Simulation summary

compound & symmetry & theory & result \\
\hline
NaTa(AsO4)2 & C2/m & r2SCAN + spin-orbit coupling & VB spin splitting 0.00 meV; linear spin-splitting coefficient for holes 0.00 eV Å; spin splitting Δ$_{CB}$ 0.00 meV; coefficient α of the linear-in-k spin splitting in the conduction band 0.00 eV Å \\
LaGa$_3$(BO$_3$)$_4$ & R32, no. 155 & r2SCAN + spin-orbit coupling & VB spin splitting 0.00 meV; spin splitting Δ$_{CB}$ 20 meV \\
RbTlGeO$_3$ & P$\bar{1}$, no. 2 & r2SCAN + spin-orbit coupling & VB spin splitting 0.00 meV; linear spin-splitting coefficient for holes 0.00 eV Å; spin splitting Δ$_{CB}$ 0.00 meV; coefficient α of the linear-in-k spin splitting in the conduction band 0.00 eV Å \\
CaSbO$_2$I & P2$_1$/m, no. 11 & r2SCAN + spin-orbit coupling & VB spin splitting 0.00 meV; linear spin-splitting coefficient for holes 0.00 eV Å; spin splitting Δ$_{CB}$ 0.00 meV; coefficient α of the linear-in-k spin splitting in the conduction band 0.00 eV Å \\
Ca(BF$_4$)$_2$ & C2/c, no. 15 & r2SCAN + spin-orbit coupling & VB spin splitting 0.00 meV; linear spin-splitting coefficient for holes 0.00 eV Å; spin splitting Δ$_{CB}$ 0.00 meV; coefficient α of the linear-in-k spin splitting in the conduction band 0.00 eV Å \\
Y2TeSeS & C2/m & r2SCAN + spin-orbit coupling & VB spin splitting 0.00 meV; linear spin-splitting coefficient for holes 0.00 eV Å; spin splitting Δ$_{CB}$ 0.00 meV; coefficient α of the linear-in-k spin splitting in the conduction band 0.00 eV Å \\
ScPSe$_3$S & P$\bar{1}$, no. 2 & r2SCAN + spin-orbit coupling & VB spin splitting 0.00 meV; linear spin-splitting coefficient for holes 0.00 eV Å; spin splitting Δ$_{CB}$ 0.00 meV; coefficient α of the linear-in-k spin splitting in the conduction band 0.00 eV Å \\
BaSrGa$_4$O$_8$ & Imm2, no. 44 & r2SCAN + spin-orbit coupling & VB spin splitting 0.00 meV; spin splitting Δ$_{CB}$ 0.00 meV \\